First-principles data

With DFT-PBEsol, we obtain for the type A step edge (close-packed, square-microfaceted) on the titanium-terminated (111) face of cubic titanium nitride (TiN) (Fm-3m) (single-layer unreconstructed step on the (113) vicinal, terrace width 4.3 Å, second most stable termination in PBEsol at mid-range chemical potentials, lowest-CN site Ti (CN = 3), ΔN_N = +0.33 per period relative to the stoichiometric crystal and terraces) a decrease in step formation energy per step period upon structural relaxation of 279 meV, a number of extra broken bonds per step period relative to the terraces (2.53 Å cutoff) of 0.00, a periodicity L along the step direction of 2.98 Å and a ledge height of 2.43 Å.